* monoclinic Cl8 Fe2 Ti1 (space group C2/m): r2SCAN+U+rVV10 shifted to the HSE06 gap long-wavelength refractive index 2.05, ε_inf 4.22, long-wavelength birefringence 0.235, birefringence Δn at 589 nm 1.924, threshold energy for direct absorption of 1 per micrometer 1.79 eV, calculated absorption onset energy minus bandgap 0.06 eV
* orthorhombic Ca1 Po4 Sr3 (space group Cmmm): r2SCAN shifted to the HSE06 gap + spin-orbit coupling long-wavelength refractive index 2.57, ε_inf 6.63, refractive index at a wavelength of 589 nm 3.01, long-wavelength birefringence 0.001, birefringence Δn at 589 nm 0.006, threshold energy for direct absorption of 1 per micrometer 2.03 eV
* Rb2PaI2Cl4 (space group I4/mmm): r2SCAN+rVV10 shifted to the HSE06 gap long-wavelength refractive index 1.73, ε_inf 2.98, refractive index at a wavelength of 589 nm 1.75, long-wavelength birefringence 0.048, birefringence Δn at 589 nm 0.055, Abbe no. 39
* monoclinic Al2 Bi1 Ga1 S6 (space group C2/c): r2SCAN+rVV10 shifted to the HSE06 gap long-wavelength refractive index 2.42, ε_inf 5.86, refractive index at a wavelength of 589 nm 2.58, long-wavelength birefringence 0.146, birefringence Δn at 589 nm 0.184, Abbe no. 12
* hexagonal Nb1 O9 Rb1 Si3 (space group P-6c2): r2SCAN shifted to the HSE06 gap long-wavelength refractive index 1.69, ε_inf 2.87, refractive index at a wavelength of 589 nm 1.72, long-wavelength birefringence 0.039, birefringence Δn at 589 nm 0.046, Abbe no. 37
* orthorhombic H1 S1 Tl1 (space group Cmcm): r2SCAN shifted to the HSE06 gap long-wavelength refractive index 2.49, ε_inf 6.20, refractive index at a wavelength of 589 nm 2.79, long-wavelength birefringence 0.348, birefringence Δn at 589 nm 0.647, threshold energy for direct absorption of 1 per micrometer 1.92 eV
* monoclinic Cu1 O10 P2 V2 (space group P21/c): r2SCAN+U shifted to the HSE06 gap long-wavelength refractive index 1.91, ε_inf 3.64, refractive index at a wavelength of 589 nm 1.97, long-wavelength birefringence 0.211, birefringence Δn at 589 nm 0.231, Abbe no. 13
* monoclinic Bi1 Hf2 Ir2 Sb1 (space group Pm): r2SCAN shifted to the HSE06 gap + spin-orbit coupling long-wavelength refractive index 3.98, ε_inf 15.9, refractive index at a wavelength of 589 nm 4.40, long-wavelength birefringence 0.016, birefringence Δn at 589 nm 0.062, threshold energy for direct absorption of 1 per micrometer 0.68 eV